With ωB97M-V//ωB97X-D3(BJ), we obtain for gaseous Si2H4 (name: disilene) a Si 3p share of the orbital emptied by vertical ionization of 95 %, a share of the orbital emptied by vertical ionization that lies outside the free atoms' occupied shells of 5 % and a root-mean-square radius of the orbital emptied by vertical ionization of 1.8 Å.